crystal; space group; system; method; result
TaMnGe4; #12; (100)-oriented surface, 16.3 Å film; LDA; "density of states within about 0.2 eV of the Fermi level 0.575 states/eV per atom; spin polarisation near the Fermi level 9.35 %; largest spin moment on one atom 1.259 μB"
Nb2WCN2; #38; (010)-oriented surface, 5.9 Å film; PBE; density of states within about 0.2 eV of the Fermi level 0.519 states/eV per atom